crystal & symmetry & case & theory & V/N [Å³ per atom] \\
\hline
LaYAl2O6 & I-42m & +1.2% uniaxial strain along [110] & SevenNet-0 (machine-learned potential) & 10.8 \\